According to the Bethe-Salpeter equation for an X-ray absorption spectrum (on r²SCAN's bands), RhSi4O8N2Br (space group P21/m) (element: N) has a cross-section at the first peak of the N K edge by the Bethe-Salpeter equation of 10.46 Mb.
At the the Bethe-Salpeter equation for an X-ray absorption spectrum (on r²SCAN's bands) level, ammonium fluosilicate (space group I4/m) (element: N) shows a cross-section at the first peak of the N K edge by the Bethe-Salpeter equation of 12.34 Mb.
According to the Bethe-Salpeter equation for an X-ray absorption spectrum (on r²SCAN's bands), (NF3)(CF4) (space group Cm) has a cross-section at the first peak of the N K edge by the Bethe-Salpeter equation of 24.14 Mb.
According to the Bethe-Salpeter equation for an X-ray absorption spectrum (on r²SCAN's bands), nitrosyl hexafluorophosphate (space group Cm) has a cross-section at the first peak of the N K edge by the Bethe-Salpeter equation of 17.18 Mb.
At the the Bethe-Salpeter equation for an X-ray absorption spectrum (on r²SCAN's bands) level, ZnN2O2F4 (space group C2/m) shows a cross-section at the first peak of the N K edge by the Bethe-Salpeter equation of 16.99 Mb.
According to the Bethe-Salpeter equation for an X-ray absorption spectrum (on r²SCAN's bands), ZnGaNOF6 (space group P3) has a cross-section at the first peak of the N K edge by the Bethe-Salpeter equation of 17.11 Mb.
At the the Bethe-Salpeter equation for an X-ray absorption spectrum (on r²SCAN's bands) level, HfNH (space group R-3m) shows a cross-section at the first peak of the N K edge by the Bethe-Salpeter equation of 2.07 Mb.
At the the Bethe-Salpeter equation for an X-ray absorption spectrum (on r²SCAN's bands) level, NF3·HF (space group Cm) shows a cross-section at the first peak of the N K edge by the Bethe-Salpeter equation of 10.32 Mb.
At the the Bethe-Salpeter equation for an X-ray absorption spectrum (on r²SCAN's bands) level, Zn2NOF5 (space group P31m) shows a cross-section at the first peak of the N K edge by the Bethe-Salpeter equation of 17.03 Mb.
At the the Bethe-Salpeter equation for an X-ray absorption spectrum (on r²SCAN's bands) level, oxonium nitrate (space group R3c) shows a cross-section at the first peak of the N K edge by the Bethe-Salpeter equation of 7.31 Mb.
According to the Bethe-Salpeter equation for an X-ray absorption spectrum (on r²SCAN's bands), (NO)(SO3F) (space group P1) has a cross-section at the first peak of the N K edge by the Bethe-Salpeter equation of 16.31 Mb.
According to the Bethe-Salpeter equation for an X-ray absorption spectrum (on r²SCAN's bands), GaO(NO3) (space group Pca21) has a cross-section at the first peak of the N K edge by the Bethe-Salpeter equation of 7.16 Mb.